Calculated properties

At the DFT (r2SCAN) level, yttrium niobate [I4₁/amd, tetragonal] shows a ρ of 4.669 g/cm3, a mean nearest-neighbor separation of 1.916 Å, a lattice constant a of 7.244 Å, a lattice parameter c of 6.664 Å and a mean distance between the niobium site and the 4 closest atoms of 1.843 Å. Measurements on YNbO4 (C2/c) find a density of 5.52 g/cm³.
At the hybrid DFT (HSE06) level, PbB₂GeO₆ [R3̄, rhombohedral] shows a ρ of 5.962 g/cm3, a mean nearest-neighbor separation of 1.545 Å, a lattice constant a of 4.790 Å, a lattice parameter c of 16.71 Å and a mean distance between the lead site and the 6 closest atoms of 2.581 Å.
At the r2SCAN+rVV10 level, Pb₄Br₄I₃Cl [Cm, monoclinic] shows a ρ of 5.687 g/cm3, a mean nearest-neighbor separation of 3.043 Å, a lattice constant a of 14.31 Å, a unit-cell edge length b of 8.901 Å, a lattice parameter c of 8.368 Å and a β angle of the conventional unit cell of 121.0 degrees.
According to DFT (r2SCAN), Mg₂Cu₂Sr₃P₄ [P3̄m1, trigonal] has a ρ of 3.902 g/cm3, a mean nearest-neighbor separation of 2.661 Å, a lattice constant a of 4.190 Å, a lattice parameter c of 15.75 Å and a mean distance between the copper site and the 3 closest atoms of 2.419 Å.